Calculated properties

formula; space group; method; remark; E_form [eV atom⁻¹]
In3P2Sb; P31m; PBEsol; -; -0.12
SrAg2Sn3; P6/mmm; PET-OMat-S (machine-learned potential); -; -0.24
CuNiCl3I; P1; PBEsol; not the ground state; -0.45
AgAlOSe; P4/nmm; r²SCAN+rVV10; -; -1.15